ZnMgSi2P4(100) in I-4 was studied in r2SCAN, where its surface energy equals 1.1 J/m2.
InBiBa2O6 in Fm-3m was studied in r²SCANh, where its magnetic moment equals 0.0 μB/atom.